ZrRuIrAl in F-43m
functional: revTPSS
remark: doubtful: it includes the strain energy of another functional's geometry
formation energy: -0.87 eV atom⁻¹

ordered Hf0.25Zr0.25Ti1.5Ge in Amm2
functional: r²SCAN
formation energy: -0.69 eV atom⁻¹

Mg2Pd4Pt2B in I4/mmm
functional: HSE
remark: doubtful: it includes the strain energy of another functional's geometry
formation energy: -0.79 eV atom⁻¹

CoPdGe2Si2 in R3m
functional: vdW-DF-cx
remark: doubtful: it includes the strain energy of another functional's geometry
formation energy: -0.19 eV atom⁻¹

Be2ZnTe3 in Cc
functional: GGA-PBEsol
formation energy: -0.36 eV atom⁻¹

Nb4B2SnS in P-6m2
functional: r2SCAN+SOC
remark: doubtful: it includes the strain energy of another functional's geometry
formation energy: -0.77 eV atom⁻¹

SnS2 (tin disulfide) in Pa-3
functional: r²SCAN
formation energy: -0.24 eV atom⁻¹
measured: SnS2 (P-3m1): formation enthalpy = -167 kJ/mol (298 K)

Sr4Ni4Sb3AsN2 in P1
functional: HSE
remark: doubtful: it includes the strain energy of another functional's geometry
formation energy: -0.56 eV atom⁻¹

MgZr2N in R3m
functional: DFT-LDA
remark: doubtful: it includes the strain energy of another functional's geometry
formation energy: -1.07 eV atom⁻¹

Co7Pd3 in P-6m2
functional: r²SCAN
formation energy: 0.08 eV atom⁻¹

BaAu2InSn in I-4m2
functional: TM
remark: doubtful: it includes the strain energy of another functional's geometry
formation energy: -0.54 eV atom⁻¹

Cs3TlGa2O6 in C2/m
functional: SevenNet-0 (machine-learned potential)
formation energy: -1.24 eV atom⁻¹

Pd3MnS4 in P42/m
functional: MACE-MPA-0 (machine-learned potential)
formation energy: -0.41 eV atom⁻¹

Y2Pd6B in R-3m
functional: GGA-PBEsol
formation energy: -0.85 eV atom⁻¹

ordered Sn0.5GeSi1.5C in Pm
functional: GGA-PBEsol
formation energy: 0.60 eV atom⁻¹

Mn2Pd3Au6 in C2/m
functional: optB86b-vdW
remark: doubtful: it includes the strain energy of another functional's geometry
formation energy: -0.14 eV atom⁻¹

ordered PbS0.2Se0.4Te0.4 in I4mm
functional: HSE
formation energy: -0.51 eV atom⁻¹

Fe6Ga in R-3m
functional: DFT-LDA
remark: doubtful: it includes the strain energy of another functional's geometry
formation energy: -0.02 eV atom⁻¹

Zr2Cu3AgSi4 in C222
functional: PET-OMAD-S (machine-learned potential)
formation energy: -0.46 eV atom⁻¹

Hf2ZrPdNiCuAl3 in Pm
functional: rVV10
remark: doubtful: it includes the strain energy of another functional's geometry
formation energy: -0.57 eV atom⁻¹

NbRhNi2 in Pmmn
functional: SOGGA
remark: doubtful: it includes the strain energy of another functional's geometry
formation energy: -0.40 eV atom⁻¹

Al4PAs2Sb in I-4
functional: HSE
formation energy: -0.54 eV atom⁻¹

SrCaSb2O2Se3 in Cm
functional: SCAN
formation energy: -1.66 eV atom⁻¹

Mn3Fe2Co3 in Pmm2
functional: rev-vdW-DF2
remark: doubtful: it includes the strain energy of another functional's geometry
formation energy: -0.02 eV atom⁻¹

Sc4C3 in I-43d
functional: r2SCAN+SOC
remark: doubtful: it includes the strain energy of another functional's geometry
formation energy: -0.71 eV atom⁻¹

ordered In0.5Al0.5As0.5Sb0.5 in Pmn21
functional: DFT-LDA
remark: doubtful: it includes the strain energy of another functional's geometry
formation energy: -0.18 eV atom⁻¹

AgHg2AlS4 in Ama2
functional: DFT-LDA
remark: doubtful: it includes the strain energy of another functional's geometry
formation energy: -0.53 eV atom⁻¹

Sr4Cu2Al3 in C2/m
functional: PET-MAD-S 1.6 (machine-learned potential)
formation energy: -0.18 eV atom⁻¹

Hf4ZrSTe9 in Cm, sheet, 1 layer
functional: PET-OMat-S (machine-learned potential)
remark: doubtful: it includes the strain energy of another functional's geometry
formation energy: -0.91 eV atom⁻¹

Cr2Co2NiPt3 in Fmmm
functional: HSE
remark: doubtful: the cell isn't fully relaxed
formation energy: -0.31 eV atom⁻¹

ordered Ga0.25Al0.75As0.25Sb0.75 in P3m1
functional: r²SCAN
formation energy: -0.28 eV atom⁻¹

TiZnGa in P63/mmc
functional: r²SCAN
formation energy: -0.39 eV atom⁻¹